{"compound": "ZnHg3P8", "space_group": "C2/m", "system": "+1.5% biaxial strain in the (100) plane", "method": "MS-PBEl", "remark": "doubtful: a label or description may not fit the structure that was computed", "density of states within about 0.4 eV of the Fermi level [states/eV per atom]": 0.153}
{"compound": "monoclinic Au4Si2TeSe5", "space_group": "#8", "method": "HSE06", "remark": "doubtful", "electron effective mass [m_e]": 0.34}
{"compound": "rhombohedral In4Al3As4Sb3", "space_group": "#160", "method": "r²SCAN", "formation energy [eV/atom]": -0.33}
{"compound": "tetragonal LuNb2Al4", "space_group": "#139", "method": "optB88-vdW", "lowest optical phonon at the zone centre (negative if imaginary) [cm⁻¹]": 76.88}
{"compound": "Ba4SbTe2I", "space_group": "F222", "method": "PET-OMat-S (machine-learned potential)", "energy relative to the I4/mmm order [meV/atom]": 18.17}
{"compound": "orthorhombic HgZn2Te3", "space_group": "#44", "method": "SG4", "volume [Å³/atom]": 29.9}
{"compound": "monoclinic C2H5NO2", "space_group": "#4", "system": "at 4 GPa", "method": "revM06", "remark": "doubtful: it includes the strain energy of another functional's geometry", "enthalpy relative to the P31 structure [meV/atom]": 1.23}
{"compound": "hexagonal Hf4InC2Sb", "space_group": "#187", "method": "LDA", "density of states within about 0.2 eV of the Fermi level [states/eV per atom]": 0.331}
{"compound": "monoclinic CoGe2", "space_group": "#12", "system": "+3% (001) biaxial strain", "method": "BEEF-vdW", "density of states within about 0.2 eV of the Fermi level [states/eV per atom]": 0.570}
{"compound": "rhombohedral Pd4AgCuAl2", "space_group": "#166", "method": "PET-OMat-S (machine-learned potential)", "remark": "without LO-TO splitting", "highest zone-center phonon [cm-1]": 243}
{"compound": "tetragonal AgNi3Al4", "space_group": "#123", "method": "LDA", "density of states within about 0.2 eV of the Fermi level [states/eV per atom]": 0.332}
{"compound": "Pb3HgS2Se2", "space_group": "R3m", "method": "PET-MAD-S 1.6 (machine-learned potential)", "volume [Å³/atom]": 26.7}
{"compound": "C4H9PO4Te", "space_group": "Pc", "method": "r2SCAN+rVV10", "formation energy [eV/atom]": -0.45}
{"compound": "trigonal ScAgSe2", "space_group": "#156", "method": "r²SCAN", "computed smallest direct gap [eV]": 1.804}
{"compound": "rhombohedral GeAs2Te4", "space_group": "#166", "system": "+0.5% (0001) biaxial strain", "method": "HSE06", "computed band gap [eV]": 0.44}
{"compound": "orthorhombic La2NiP", "space_group": "#62", "method": "optB88-vdW", "density of states within about 0.4 eV of the Fermi level [states/eV per atom]": 0.764}